Computed values

CoNi3Ga4 (I4/mmm); r2SCAN; per-atom electron population of the occupied Co(3d) states 7.9; occupied Co 3d band center relative to the Fermi level -2.37 eV; per-atom electron population of the occupied Ni(3d) states 8.9; occupied Ni 3d band center relative to the Fermi level -2.30 eV; per-atom electron population of the occupied Ga(4s) states 1.1; occupied Ga 4s band center relative to the Fermi level -7.95 eV
CaSeF6 (R-3); r2SCAN; per-atom electron population of the occupied Se(4p) states 1.6; Se 4p-band center vs. VBM (occupied states) -6.33 eV; per-atom electron population of the occupied F(2p) states 5.5; F 2p-band center vs. VBM (occupied states) -3.23 eV
Y3Cu4Zn2 (C2/m); r2SCAN; per-atom electron population of the occupied Y(4d) states 2.3; occupied Y 4d band center relative to the Fermi level -2.18 eV; per-atom electron population of the occupied Cu(3d) states 9.7; occupied Cu 3d band center relative to the Fermi level -3.21 eV; per-atom electron population of the occupied Zn(3d) states 9.9; occupied Zn 3d band center relative to the Fermi level -7.40 eV
K2NaAg3(CN)6 (P-31m); r2SCAN; per-atom electron population of the occupied K(3p) states 6.0; K 3p-band center vs. VBM (occupied states) -12.15 eV; per-atom electron population of the occupied Ag(4d) states 9.7; Ag 4d-band center vs. VBM (occupied states) -2.75 eV; per-atom electron population of the occupied C(2p) states 2.5; C 2p-band center vs. VBM (occupied states) -3.29 eV
NaCo(HCO2)3 (C2); r2SCAN+U; per-atom electron population of the occupied Co(3d) states 7.2; Co 3d-band center vs. VBM (occupied states) -2.13 eV; per-atom electron population of the occupied H(1s) states 0.8; H 1s-band center vs. VBM (occupied states) -5.80 eV; per-atom electron population of the occupied C(2p) states 2.0; C 2p-band center vs. VBM (occupied states) -6.34 eV
La2Co3IrSi4 (P-4m2); r2SCAN; per-atom electron population of the occupied La(5d) states 2.3; occupied La 5d band center relative to the Fermi level -2.97 eV; per-atom electron population of the occupied La(4f) states 0.2; occupied La 4f band center relative to the Fermi level -2.12 eV; per-atom electron population of the occupied Co(3d) states 7.9; occupied Co 3d band center relative to the Fermi level -2.02 eV
Zr3OsCu (Cmcm); r2SCAN; per-atom electron population of the occupied Zr(4d) states 3.1; occupied Zr 4d band center relative to the Fermi level -2.08 eV; per-atom electron population of the occupied Os(5d) states 7.1; occupied Os 5d band center relative to the Fermi level -2.75 eV; per-atom electron population of the occupied Cu(3d) states 9.7; occupied Cu 3d band center relative to the Fermi level -3.41 eV
Ca2Au6Ge (P-3m1); r2SCAN; per-atom electron population of the occupied Au(5d) states 9.8; occupied Au 5d band center relative to the Fermi level -4.57 eV; per-atom electron population of the occupied Ge(4s) states 1.7; occupied Ge 4s band center relative to the Fermi level -8.84 eV; per-atom electron population of the occupied Ge(4p) states 3.3; occupied Ge 4p band center relative to the Fermi level -3.73 eV
Sr3Ag2Au (Cmmm); r2SCAN; per-atom electron population of the occupied Ag(4d) states 9.9; occupied Ag 4d band center relative to the Fermi level -4.96 eV; per-atom electron population of the occupied Au(5d) states 9.9; occupied Au 5d band center relative to the Fermi level -4.58 eV
PaCuSi (P63/mmc); r2SCAN; per-atom electron population of the occupied Si(3p) states 2.9; occupied Si 3p band center relative to the Fermi level -2.88 eV
GdGaF6 (R-3); r2SCAN; per-atom electron population of the occupied Gd(5d) states 0.9; Gd 5d-band center vs. VBM (occupied states) -2.12 eV; per-atom electron population of the occupied Gd(4f) states 7.1; Gd 4f-band center vs. VBM (occupied states) -0.67 eV; per-atom electron population of the occupied Ga(4s) states 0.4; Ga 4s-band center vs. VBM (occupied states) -5.01 eV
LaIrAuSn2 (P4/nmm); r2SCAN; per-atom electron population of the occupied Au(5d) states 9.6; occupied Au 5d band center relative to the Fermi level -4.87 eV; per-atom electron population of the occupied Sn(5s) states 1.4; occupied Sn 5s band center relative to the Fermi level -7.86 eV; per-atom electron population of the occupied Sn(5p) states 2.8; occupied Sn 5p band center relative to the Fermi level -3.21 eV
Zr5Ga3O (P63/mcm); r2SCAN; per-atom electron population of the occupied Zr(4d) states 2.9; occupied Zr 4d band center relative to the Fermi level -1.90 eV; per-atom electron population of the occupied Ga(4s) states 1.1; occupied Ga 4s band center relative to the Fermi level -6.52 eV; per-atom electron population of the occupied Ga(4p) states 2.4; occupied Ga 4p band center relative to the Fermi level -1.99 eV
CuAu7Ga2Sb2 (I4/mmm); r2SCAN; per-atom electron population of the occupied Ga(4p) states 2.1; occupied Ga 4p band center relative to the Fermi level -3.43 eV; per-atom electron population of the occupied Sb(5s) states 1.9; occupied Sb 5s band center relative to the Fermi level -9.23 eV; per-atom electron population of the occupied Sb(5p) states 3.3; occupied Sb 5p band center relative to the Fermi level -3.44 eV
Nb6Zn6N (Fd-3m); r2SCAN; per-atom electron population of the occupied Nb(4d) states 4.4; occupied Nb 4d band center relative to the Fermi level -2.17 eV; per-atom electron population of the occupied Zn(3d) states 9.9; occupied Zn 3d band center relative to the Fermi level -7.64 eV; per-atom electron population of the occupied N(2p) states 4.0; occupied N 2p band center relative to the Fermi level -5.79 eV
Ba3Pd4As4 (Pmmm); r2SCAN; per-atom electron population of the occupied As(4p) states 4.0; occupied As 4p band center relative to the Fermi level -2.96 eV
Mg3Au2Ga3 (Cmcm); r2SCAN; per-atom electron population of the occupied Au(5d) states 9.6; occupied Au 5d band center relative to the Fermi level -5.61 eV; per-atom electron population of the occupied Ga(4s) states 1.5; occupied Ga 4s band center relative to the Fermi level -6.56 eV; per-atom electron population of the occupied Ga(4p) states 2.9; occupied Ga 4p band center relative to the Fermi level -3.24 eV
Ti3Al (I4/mmm); r2SCAN; per-atom electron population of the occupied Ti(3d) states 2.9; occupied Ti 3d band center relative to the Fermi level -1.27 eV; per-atom electron population of the occupied Al(3p) states 2.6; occupied Al 3p band center relative to the Fermi level -2.46 eV
LiC5H3O2N4·2H2O (P1); r2SCAN+rVV10; per-atom electron population of the occupied H(1s) states 0.4; H 1s-band center vs. VBM (occupied states) -7.74 eV
Na2CuSiS4 (I-4); r2SCAN; per-atom electron population of the occupied Cu(3d) states 9.5; Cu 3d-band center vs. VBM (occupied states) -2.48 eV; per-atom electron population of the occupied Si(3p) states 2.2; per-atom electron population of the occupied S(3p) states 4.9; S 3p-band center vs. VBM (occupied states) -2.47 eV
MgAg2In2 (Pmmn); r2SCAN; per-atom electron population of the occupied Ag(4d) states 9.8; occupied Ag 4d band center relative to the Fermi level -5.55 eV; per-atom electron population of the occupied In(5s) states 1.3; occupied In 5s band center relative to the Fermi level -5.69 eV; per-atom electron population of the occupied In(5p) states 2.5; occupied In 5p band center relative to the Fermi level -2.91 eV
K2Zn3S4 (Ibam); r2SCAN; per-atom electron population of the occupied K(3p) states 6.0; K 3p-band center vs. VBM (occupied states) -13.32 eV; per-atom electron population of the occupied Zn(3d) states 10; Zn 3d-band center vs. VBM (occupied states) -5.92 eV; per-atom electron population of the occupied S(3p) states 5.3; S 3p-band center vs. VBM (occupied states) -1.85 eV
Y3GeO2 (Immm); r2SCAN; per-atom electron population of the occupied Y(4d) states 1.8; occupied Y 4d band center relative to the Fermi level -3.61 eV; per-atom electron population of the occupied Ge(4s) states 1.3; occupied Ge 4s band center relative to the Fermi level -9.03 eV; per-atom electron population of the occupied Ge(4p) states 3.1; occupied Ge 4p band center relative to the Fermi level -2.55 eV
ThNiAs (I41md); r2SCAN; per-atom electron population of the occupied As(4s) states 1.4; occupied As 4s band center relative to the Fermi level -11.76 eV; per-atom electron population of the occupied As(4p) states 3.7; occupied As 4p band center relative to the Fermi level -4.00 eV